unsupported 6-cation-layer ZrO2 (-111) slab cleaved from the monoclinic P21/c phase, unpassivated, 44 Å² cell containing 1 Mg_Zr and 1 oxygen vacancy, dopants in the second cation layer from the surface | PBEsol on r2SCAN+rVV10 geometries (remark: the same calculation in r2SCAN+rVV10 missed its lab check; includes a move of the O vacancy to the surface) | ΔE_seg from the slab center, negative if favorable: -0.670 eV per Mg
a free-standing (001) film of 6 cation layers cut from polar orthorhombic (Pca21) HfO2, polar axis c, 1×2 cell, with 2 × (OH⁻ added on the positive face and H⁺ added on the negative face), doped with 1 Mg for Hf and 1 O vacancy per 52 Å² cell, dopants in the outermost cation layer at the polarization's positive face | PBEsol on r2SCAN+rVV10 geometries (remark: the same calculation in r2SCAN+rVV10 missed its lab check; the doped film is only metastable with the dopants in the middle; includes a lasting rearrangement of the host with the dopants in the middle; includes a rearrangement of a face with the dopants in the middle) | ΔE_seg from the slab center, negative if favorable: -0.031 eV per Mg